Computed values

When η-Hf3N2 (space group R-3m, #166) is calculated with DFT (PBEsol) (remark: doubtful: two programs disagree under PBEsol), the energy of formation is -1.57 eV/atom.
When SnHf2SiO8 (space group P2/m, #10) is calculated with r2SCAN meta-GGA, the energy of formation is -2.95 eV/atom.
We ran HSE06 hybrid DFT on BaSr3Hg4In4 (space group Pm, #6) and found that its energy of formation is -0.54 eV/atom.
When Ba3SrAu2O4I2 (space group Cm, #8) is calculated with MACE-MPA-0 (machine-learned potential), the energy of formation is -2.00 eV/atom.